Calculated properties

We ran ωB97M-V/SMD//B3LYP-D4 on the aqueous cleavage of the Si-O bond of Si(CH3)3-OSi(OH)3 (a cluster model of a silylated oxide or low-k film) by HO2⁻ (keeping its O-O bond) (associative pathway, 3 additional explicit waters, etchant concentration 1 mol/L) (remark: this method missed its lab check) and found that its Δ‡G at 25 °C (greatest increase from the reactants or any preceding local minimum) is 73.7 kJ mol⁻¹, its log10(k$_{Eyring}$/s⁻¹) per bond at 25 °C with 1 mol/L etchant is -0.1 and its dilute-limit log k at 25 °C (k = second-order Eyring rate constant per bond in M⁻¹ s⁻¹) is 2.5.

When the reaction in water of the OH⁻ anion with the silicon nitride model compound Si(NHSiH$_3$)$_2$(OH)-NHSiH$_3$ to break the Si–N bond (associative pathway, 3 additional explicit waters, etchant concentration 1 mol/L) is calculated with r²SCAN-D4/SMD//B3LYP-D4 (remark: this method missed its lab check; ωB97M-V's Si-N barriers are far below those from measured etch rates), the Δ‡G at 25 °C (greatest increase from the reactants or any preceding local minimum) is 56.0 kJ mol⁻¹ and the log10(k$_{Eyring}$/s⁻¹) per bond at 25 °C with 1 mol/L etchant is 3.0.

We ran ωB97M-V/C-PCM//B3LYP-D4 on Si-H bond cleavage in Si(OSiH$_3$)$_3$-H (cluster model of Si native oxide) by aqueous NH$_2$O⁻ (1 M etchant, 3 more waters treated explicitly, associative channel, distinct from the lowest-lying path found) (remark: this method missed its lab check) and found that its Δ‡G at 25 °C (greatest increase from the reactants or any preceding local minimum) is 62.8 kJ mol⁻¹.

When the aqueous cleavage of the Sn-O bond of Sn(OH)3-OSn(OH)2CH3 (a cluster model of a tin-oxo resist) by F⁻ (3 additional explicit water molecules, 1 M etchant, pathway in which the metal first binds the incoming group) is calculated with ωB97M-V/C-PCM//B3LYP-D4 (remark: this method missed its lab check; the metal has fewer neighbors than in many solids, so may react far more easily than its film; the metal may hold too few waters; ωB97M-V's barriers on metals are below measured ones; forms with a further bridge, which can be much lower, were left out), the Δ‡G at 25 °C (greatest increase from the reactants or any preceding local minimum) is 52.9 kJ mol⁻¹ and the log10(k$_{Eyring}$/s⁻¹) per bond at 25 °C with 1 mol/L etchant is 3.5.

When the aqueous cleavage of the Si-O bond of Si(OSiH3)2(SiH3)-OSiH3 (a cluster model of silicon's native oxide) by acid hydrolysis with H3O⁺ (3 additional explicit water molecules, 1 M etchant, direct pathway without an adduct, not the lowest path found) is calculated with ωB97M-V/SMD//B3LYP-D4 (remark: this method missed its lab check; probably too high, as the hydronium must stay beside the bond), the Δ‡G at 25 °C (greatest increase from the reactants or any preceding local minimum) is 99.9 kJ mol⁻¹.

When the aqueous cleavage of the Si-N bond of SiF3-N(SiH3)2 (a cluster model of silicon nitride) by H2SO4 (3 further explicit waters, etchant at 1 mol/L, its parts already together, associative path) is calculated with ωB97M-V/SMD//B3LYP-D4 (remark: this method missed its lab check; ωB97M-V's Si-N barriers are far below those from measured etch rates), the Δ‡G at 25 °C (greatest increase from the reactants or any preceding local minimum) is 51.4 kJ mol⁻¹ and the common logarithm of the transition-state theory (TST) rate per bond per second with 1 molar pre-associated etchant at 25 °C is 3.8.

When the aqueous cleavage of the Si-O bond of Si(OH)2-O in the ring Si(OH)2O(Si(OH)2O)3 (a cluster model of SiO2) by HF (associative pathway, 3 additional explicit waters, etchant concentration 1 mol/L) is calculated with LC-ωPBE-D3(BJ)/SMD//B3LYP-D4 (remark: this method missed its lab check), the Δ‡G at 25 °C (greatest increase from the reactants or any preceding local minimum) is 55.5 kJ mol⁻¹ and the log10(k$_{Eyring}$/s⁻¹) per bond at 25 °C with 1 mol/L etchant is 3.1.

We ran LC-ωPBE-D3(BJ)/SMD//B3LYP-D4 on the reaction of NH$_3$(aq) with the low-k SiOCH model cluster Si(OSiH$_3$)$_2$(CH$_3$)-OSiH$_3$ that cleaves the Si–O bond (associative pathway, 3 additional explicit waters, etchant concentration 1 mol/L) (remark: this method missed its lab check) and found that its Δ‡G at 25 °C (greatest increase from the reactants or any preceding local minimum) is 134.0 kJ mol⁻¹ and its log10(k$_{Eyring}$/s⁻¹) per bond at 25 °C with 1 mol/L etchant is -10.7.